{"formula": "wurtzite zinc oxide", "sg": "P6₃mc", "case": "Re incorporated on the Zn sublattice, charge +2, spin 3/2, about Cs symmetry, nucleus: O with 1 Re at 1.92 Å and 3 Zn at 2.03 to 2.15 Å, 1.92 Å from the atom with the most spin", "xc": "HSE06", "net p-electron spin within the atom's projector augmented-wave sphere [electrons]": 0.047}